{"formula": "LaNiP", "sg": "I41md", "xc": "r2SCAN", "atomic volume [Å³/atom]": 19}